According to DFT-LDA, lithium niobium sulfide (LiNbS₂) [P3m1] has a DOS within ~0.4 eV of EF of 0.333 states/eV per atom.